r2SCAN+rVV10 gives CsAuCmTe₃ in #63 a states at the Fermi level per eV per atom of its element (Au 5d) of 0.35, a states at the Fermi level per eV per atom of its element (Cm 6d) of 0.12, a states at the Fermi level per eV per atom of its element (Cm 5f) of 0.12, a states at the Fermi level per eV per atom of its element (Te 5s) of 0.005 and a states at the Fermi level per eV per atom of its element (Te 5p) of 0.71.

r2SCAN gives Ti3Co4Sn in P4/mmm a shear modulus of 94.1 GPa, a Young's modulus of 237 GPa, a Poisson ratio of 0.26, a density of 7.55 g/cm³, a hydrostatic bulk modulus of 165 GPa and a universal anisotropy index of 0.12.

r2SCAN predicts that Cu₃Au₄In in #139 has an energy of formation of -0.08 eV/atom.

r2SCAN gives BaIrCu₂ in #160 a mean Bader charge (Ba) of 1.25 e, a mean Bader charge (Ir) of -1.06 e and a mean Bader charge (Cu) of -0.09 e.